Computed values

Compound, System, Theory, Remark, Result
amorphous InGaZnO₄ surface at a coverage of 6.9 OH per nm², "Ti atom (in Cl2HOTi; bonded to O and 2 Cl, and to 2 O of the surface) of the adsorbed product of the step O-TiCl3* + H2O → O-TiCl2(OH)* + HCl (earlier: TiCl4 binds at O-H and loses Cl as HCl), 0.86 nm⁻² coverage", r2SCAN ΔSCF on r2SCAN+rVV10 geometries, "not checked against measurements; one small patch, and a learned potential made the glass; the surface is metastable, as it has a lower form; the product may have lower forms; less sure, as electrons probably drifted into a level that the hole pulls down; less sure for a transition metal in a compound", "Ti 2p3/2 core-level shift with respect to Ti bound to 4 Cl atoms in gaseous TiCl₄ -2.21 eV; Ti 2p3/2 BE shift due to final-state effects, referenced to Ti with 4 bonded Cl neighbors in TiCl₄ vapor -1.04 eV"
hydroxylated anatase TiO₂(001) at a terminal OH coverage of 4.7 nm⁻², "surface Ti atom (bonded to 4 O, and to S of the adsorbate; 1.5 Å below the adsorbate-free surface's top heavy atom) beside the adsorbed product of the step OH* + H2S → SH* + H2O, 0.78 nm⁻² coverage", r2SCAN ΔSCF on r2SCAN+rVV10 geometries, "its lab check passed, but had no case like this; the real surface's full reconstruction is left out; the product may have lower forms; less sure for a transition metal in a compound", Ti 2p3/2 chemical shift referenced to the substrate's own Ti 2p3/2 line -0.49 eV; Ti 2p3/2 initial-state shift vs. the substrate line -0.56 eV; Ti 2p3/2 final-state shift vs. the substrate line 0.07 eV
clean TiN(100) surface, "surface Ti atom (bonded to 5 N, and to C of the adsorbate; 0.2 Å above the adsorbate-free surface's top heavy atom) beside the adsorbed product of the step InMe3 → InMe2* + Me*, 0.86 nm⁻² coverage", RPBE ΔSCF on r2SCAN+rVV10 geometries, "its lab check passed, but had no case like this; the product may have lower forms", Ti 2p3/2 chemical shift referenced to the substrate's own Ti 2p3/2 line 0.31 eV
pristine C54 TiSi₂(001), "surface Ti atom (bonded to 8 Si, and to O of the adsorbate; 0.1 Å above the adsorbate-free surface's top heavy atom) beside reacted SiMe3(OMe) (split into C3H9Si (on Si and Ti) and CH3O (on Ti)), 0.64 nm⁻² coverage", RPBE ΔSCF on r2SCAN+rVV10 geometries, "its lab check passed, but had no case like this; the thin slab distorts; the surface is metastable, as it has a lower form; other products may be lower", Ti 2p3/2 chemical shift referenced to the substrate's own Ti 2p3/2 line 0.97 eV
"silicon (100) surface (2×1) whose dimers each carry one hydrogen atom and one OH group, with all the groups on the same side of the row", "Ti atom (bonded to 4 O, and to O of the surface) of intact adsorbed Ti(OMe)4, 0.85 nm⁻² coverage", r2SCAN ΔSCF on r2SCAN+rVV10 geometries, "not checked against measurements; the surface is metastable, as it has a lower form; at best metastable, as a reacted form is lower; less sure, as electrons probably drifted into a level that the hole pulls down; less sure for a transition metal in a compound", core-level Ti 2p3/2 binding-energy shift (relative to Ti bonded to 4 O in gaseous Ti(OMe)4) -0.81 eV; final-state (screening) part of the Ti 2p3/2 shift (relative to Ti bonded to 4 O in gaseous Ti(OMe)4) -1.31 eV
"Si0.5Ge0.5(100)-(2×1), with one H on each dimer atom", "Ti atom (in Cl3Ti; bonded to 3 Cl, and to Si of the surface) of the adsorbed product of the step Si-H* + TiCl4 → Si-TiCl3* + HCl, coverage 0.82 per nm²", r2SCAN ΔSCF on r2SCAN+rVV10 geometries, "not checked against measurements; one random arrangement of the alloy; the product may have lower forms; less sure, as electrons probably drifted into a level that the hole pulls down; less sure for a transition metal in a compound", "Ti 2p3/2 core-level shift with respect to Ti bound to 4 Cl atoms in gaseous TiCl₄ -4.08 eV; Ti 2p3/2 BE shift due to final-state effects, referenced to Ti with 4 bonded Cl neighbors in TiCl₄ vapor -2.92 eV"
clean W(110), "Ti atom (in Cl2Ti; bonded to 2 Cl, and to 4 W of the surface) of the adsorbed product of the step TiCl3* → TiCl2* + Cl* (earlier: TiCl4 dissociates at its bond to Cl), 0.88 nm⁻² coverage", RPBE ΔSCF on r2SCAN+rVV10 geometries, not checked against measurements; the product may have lower forms; less sure for a transition metal in a compound, work-function-corrected Ti 2p3/2 binding energy shift vs. Ti with 4 bonded Cl neighbours in TiCl₄ vapour (Φ of the adsorbate-free surface added) -5.96 eV
bare w-ZnO(10-10), "Ti atom (in C9H21O3Ti; bonded to 3 O, and to 2 O and Zn of the surface) of the adsorbed product of the step Ti(OiPr)4 → Ti(OiPr)3* + OiPr*, 0.75 nm⁻² coverage", r2SCAN ΔSCF on r2SCAN+rVV10 geometries, "not checked against measurements; the product may have lower forms; less sure, as electrons probably drifted into a level that the hole pulls down; less sure for a transition metal in a compound", core-level Ti 2p3/2 binding-energy shift (relative to Ti bonded to 4 O in gaseous Ti(OiPr)4) 0.59 eV; final-state (screening) part of the Ti 2p3/2 shift (relative to Ti bonded to 4 O in gaseous Ti(OiPr)4) -1.68 eV